Simulation summary

compound; space group; case; functional; remark; result
Cu4SiP8; I41/a; S on the P site, Wyck. 16f, x/a = 0.09, y/b = 0.14, z/c = 0.37; DD-RSH-CAM; -; "donor level (+/0) above Ev 1.27 eV; donor level (+/0) below Ec 0.51 eV; acceptor level (0/-) above Ev 1.31 eV; acceptor level (0/-) below Ec 0.47 eV"
Ag2BeGeSe4; I-4; Ge vacancy; HSE06; -; "transition level (2+/0) above Ev 0.51 eV; transition level (2+/0) below Ec 1.19 eV"
TbSF; P4/nmm; Tb vacancy; HSE06; 4f levels left out; "transition level (-/3-) above Ev 1.16 eV; transition level (-/3-) below Ec 1.01 eV"
a-O-Al (40 at.% Al, balance O); -; Bi on the Al site, mean of the individual site values; HSE06; "this method failed its lab check; a learned potential made the glass"; "double donor level (2+/+) above Ev 0.88 eV; double donor level (2+/+) below Ec 4.58 eV"
chalcopyrite CuInS2; -; Mg on the In site; HSE06; -; "acceptor level (0/-) above Ev 0.07 eV; acceptor level (0/-) below Ec 1.13 eV"
barium oxide (Ba4O3); P-43m; Cl on the O site; HSE06; -; "donor level (+/0) above Ev 0.10 eV; donor level (+/0) below Ec 0.35 eV; acceptor level (0/-) above Ev 0.34 eV; acceptor level (0/-) below Ec 0.11 eV"
cubic BAs; F-43m; interstitial As; HSE06; -; "donor level (+/0) above Ev 0.36 eV; donor level (+/0) below Ec 1.47 eV; acceptor level (0/-) above Ev 0.94 eV; acceptor level (0/-) below Ec 0.89 eV"
zinc gallium aluminum oxide (ZnGaAlO4); Imma; Zn vacancy; HSE06; further charges may be stable; "transition level (4+/2+) above Ev 0.54 eV; transition level (2+/-) above Ev 1.27 eV; transition level (2+/-) below Ec 3.83 eV"
rhombohedral BaBiO3; R-3; F on the O site; r2SCAN with HSE06 band edges; further charges may be stable; "transition level (+/-) above Ev 0.73 eV; transition level (+/-) below Ec 0.03 eV"
Cu2SiTe3; Cc; interstitial Te; HSE06; further charges may be stable; "transition level (0/2-) above Ev 0.73 eV; transition level (0/2-) below Ec 0.14 eV"
Ga4SnSb2Se; I-42m; Sn vacancy; HSE06; -; "double acceptor level (-/2-) above Ev 0.45 eV; double acceptor level (-/2-) below Ec 0.22 eV"
3C-SiC; -; W on the Si site; r2SCAN with HSE06 band edges; -; "double donor level (2+/+) above Ev 1.30 eV; double donor level (2+/+) below Ec 0.93 eV"
NdCuS2; P21/c; interstitial Cu; DD-RSH-CAM; 4f levels left out; "transition level (+/-) above Ev 2.17 eV; transition level (+/-) below Ec 0.15 eV"
Ga2SbP; I-42d; interstitial Sb; r2SCAN with HSE06 band edges; further charges may be stable; "transition level (+/-) above Ev 0.66 eV; transition level (+/-) below Ec 0.94 eV"
gamma-MnP4; -; Se on the P site, at (0.2, 0.25, 0.44), Wyckoff 4a; r2SCAN with HSE06 band edges; further charges may be stable; "acceptor level (0/-) above Ev 1.33 eV; acceptor level (0/-) below Ec 0.39 eV"
rhombohedral LaAlO3; R-3c; F on the O site next to an Al vacancy; r2SCAN; "the host may rearrange around F_O–v_Al(+1); a level of F_O–v_Al may be missing"; transition level (+/2-) above Ev 0.26 eV
Sr2Bi2O2Se3; C2/m; Sn on the Bi site; DD-RSH-CAM; further charges may be stable; "transition level (+/-) above Ev 0.58 eV; transition level (+/-) below Ec 1.22 eV"
bismuth copper palladium selenide (BiCuPdSe3); P212121; Bi-on-Pd antisite; DD-RSH-CAM; -; "donor level (+/0) above Ev 0.49 eV; donor level (+/0) below Ec 0.54 eV; acceptor level (0/-) above Ev 0.53 eV; acceptor level (0/-) below Ec 0.51 eV"
CaZr(SO4)3; R3c; interstitial Ca; r2SCAN with HSE06 band edges; further charges may be stable; "donor level (+/0) above Ev 5.45 eV; donor level (+/0) below Ec 0.45 eV"
yttrium carbide (Y4C7); P21/c; C vacancy, at (0, 0, 0), Wyckoff 2a; HSE06; -; "triple donor level (3+/2+) above Ev 0.01 eV; triple donor level (3+/2+) below Ec 0.33 eV; double donor level (2+/+) above Ev 0.33 eV; double donor level (2+/+) below Ec 0.00 eV; donor level (+/0) above Ev 0.33 eV; donor level (+/0) below Ec 0.00 eV"
CaMg(AsO4)F; C2/c; Mo on As's site; r2SCAN with HSE06 band edges; -; "acceptor level (0/-) above Ev 5.59 eV; acceptor level (0/-) below Ec 0.73 eV"
barium silver antimonide (BaAgSb); P63/mmc; Mn on the Ag site; HSE06; -; "donor level (+/0) above Ev 0.37 eV; donor level (+/0) below Ec 0.13 eV"
B-Ta2O5; -; Si on the O site, 4e Wyckoff site, (x, y, z) = (0, 0.1, 0.25); HSE06; -; "transition level (4+/3+) above Ev 3.79 eV; transition level (4+/3+) below Ec 0.91 eV; triple donor level (3+/2+) above Ev 3.81 eV; triple donor level (3+/2+) below Ec 0.89 eV"
zinc-blende GeSi; F-43m; Cu on the Si site; HSE06; -; "acceptor level (0/-) above Ev 0.35 eV; acceptor level (0/-) below Ec 0.75 eV; double acceptor level (-/2-) above Ev 0.80 eV; double acceptor level (-/2-) below Ec 0.29 eV"
h-BaTiO3; -; interstitial Ba; r2SCAN with HSE06 band edges; The perfect crystal gains by a distortion that a defect or a carrier set off in another calculation, so it is probably unstable at 0 K, and these numbers are for the undistorted form; "double donor level (2+/+) above Ev 3.04 eV; double donor level (2+/+) below Ec 0.27 eV"
lanthanum copper selenide (LaCuSe2); P21/c; La-on-Cu antisite; DD-RSH-CAM; -; "double donor level (2+/+) above Ev 1.51 eV; double donor level (2+/+) below Ec 0.40 eV"
lithium titanium fluoride (LiTiF5); C2/c; Nb on the Ti site; r2SCAN with HSE06 band edges; further charges may be stable; "donor level (+/0) above Ev 5.46 eV; donor level (+/0) below Ec 0.92 eV"
yttrium zinc sulfide (Y2ZnS4); Pnma; Zn vacancy; HSE06; -; transition level (4+/2+) above Ev 0.19 eV
2H-WS2; -; W-on-S antisite; r2SCAN+rVV10 with HSE06 band edges; further charges may be stable; "donor level (+/0) above Ev 0.59 eV; donor level (+/0) below Ec 0.98 eV; acceptor level (0/-) above Ev 1.23 eV; acceptor level (0/-) below Ec 0.35 eV"
Ag2HgSnSe3S; Cm; S vacancy; DD-RSH-CAM; further charges may be stable; "transition level (2+/0) above Ev 0.31 eV; transition level (2+/0) below Ec 0.45 eV"
Ba5Sb4; Cmce; Ge on Sb's site, site 8f at 0 0.11 0.61; DD-RSH-CAM; further charges may be stable; "acceptor level (0/-) above Ev 0.16 eV; acceptor level (0/-) below Ec 0.63 eV"
amorphous WO3; -; Cr on W's site, mean over sites; HSE06; "this method failed its lab check; a learned potential made the glass"; "triple acceptor level (2-/3-) above Ev 2.55 eV; triple acceptor level (2-/3-) below Ec 1.22 eV"